DFT results

zinc-blende GaAs in F-43m, complex formed by a B atom occupying a Ga lattice site and the Ga vacancy (B_Ga–V_Ga), charge -1, spin 1, about Cs symmetry, nucleus: As with 3 Ga at 2.44 to 2.46 Å, 3.78 Å from the atom with the most spin, mean of 2 alike; r2SCAN on HSE06 geometries (remark: the isotropic part lacks core polarization; in a test radical the isotropic part was over 25% off the all-electron value); ⁷⁵As isotropic hyperfine coupling constant a_iso 204 MHz; ⁷⁵As dipolar hyperfine coupling A_dip (A∥ = A_iso + 2A_dip) 53.2 MHz